Calculated properties

With PBE, we obtain for a neutral In vacancy in Sc3InN4 in I4/mmm (32-atom cell, from the pure elements) a formation energy E_f of 4.12 eV.